Computed values

- orthorhombic TaVAl [Imma, no. 74], Ta_V^{×} center, 36-site supercell, all Δμ = 0 relative to the elemental phases: DFT (PBEsol) ΔE_f 0.45 eV